Substitutional Os on the Zr site (Os_Zr) in monoclinic ZrO2 (charge 0, spin 1, about C1 symmetry, nucleus: Zr with 7 O at 2.06 to 2.33 Å, 3.36 Å from the atom with the most spin) was studied in DD-PBE0 on HSE06 geometries (remark: hardly checked against measurements for such a metal; the isotropic part lacks core polarization), where its anisotropic component (A∥ − A_iso)/2 of the ⁹¹Zr hyperfine tensor equals -0.72 MHz.

The Ti–Y complex (Ti_Hf–Y_Hf) in HfZrO4 [Pc, monoclinic] (polar orthorhombic phase, Hf and Zr in alternate (001) planes, charge 0, spin 1/2, about C1 symmetry, nucleus: Zr with 7 O at 2.03 to 2.29 Å, 2.27 Å from the atom with the most spin) was studied in PBEsol on HSE06 geometries (remark: hardly checked against measurements for such a metal; a lower, rearranged state exists; the isotropic part lacks core polarization), where its anisotropic component (A∥ − A_iso)/2 of the ⁹¹Zr hyperfine tensor equals -0.60 MHz.

Substitutional F on the O site (F_O) in ZrSiO4 [I4_1/amd, tetragonal] (charge 0, spin 1/2, about Cs symmetry, nucleus: Zr with 7 O at 2.06 to 2.28 Å and 1 F at 2.28 Å, 3.91 Å from the atom with the most spin) was studied in hybrid DFT (HSE06) (remark: hardly checked against measurements for such a metal; this charge is never the stable one; the orbital term is left out, and may be large; the isotropic part lacks core polarization), where its anisotropic component (A∥ − A_iso)/2 of the ⁹¹Zr hyperfine tensor equals 1.24 MHz.

The N–Zr complex (N_O–Zr_Hf) in monoclinic HfO2 [P2_1/c, monoclinic] (charge 0, spin 1/2, on the O site with 3 Hf at a mean 2.08 Å, about C1 symmetry, nucleus: Zr with 6 O at 2.04 to 2.25 Å and 1 N at 2.19 Å, part of the defect, 2.19 Å from the atom with the most spin) was studied in hybrid DFT (HSE06) (remark: this charge is never the stable one; the isotropic part lacks core polarization), where its anisotropic component (A∥ − A_iso)/2 of the ⁹¹Zr hyperfine tensor equals 0.57 MHz.

Within DD-PBE0 on HSE06 geometries, the Al–Zr complex (Al_Si–Zr_Si) in α-quartz SiO2 [P3_221, trigonal] (charge 0, spin 1/2, about C1 symmetry, nucleus: Zr with 4 O at 1.90 to 2.03 Å, part of the defect, 2.03 Å from the atom with the most spin) (remark: HSE06, which gave the structure, may spread the hole too far; the isotropic part lacks core polarization) is found to have an anisotropic component (A∥ − A_iso)/2 of the ⁹¹Zr hyperfine tensor of -5.78 MHz.

Within r2SCAN on HSE06 geometries, the Mg–Zr complex (Mg_Al–Zr_Al) in wurtzite AlN [P6_3mc, hexagonal] (charge -1, spin 1/2, about Cs symmetry, nucleus: Zr with 5 N at 1.99 to 2.73 Å, part of the defect and with the most spin) (remark: hardly checked against measurements for such a metal; the orbital term is left out, and may be large; the isotropic part lacks core polarization; in a test radical the isotropic part was over 25% off the all-electron value) is found to have an anisotropic component (A∥ − A_iso)/2 of the ⁹¹Zr hyperfine tensor of 17.0 MHz.